Calculations on WMo3S5Se3 (Pm) with r²SCAN+rVV10 yield a V/N of 19.1 Å³ per atom.
Calculations on monoclinic Ta2MoC3 (#12) with PBEsol yield a V/N of 10.7 Å³ per atom.
With EAM (force field), we obtain for tetragonal CuPtAl6 (#123) a V/N of 15.2 Å³ per atom.
With PBE+D3(BJ), we obtain for orthorhombic Mn2FeO6 (#64) (remark: not the ground state) a V/N of 10.9 Å³ per atom.